Calculated properties

LDA gives TiRuBi$_{2}$O$_{6}$ (R3) (remark: doubtful: the gap is so narrow that the bands may be inverted) a mean electron mass of 0.26 m_e.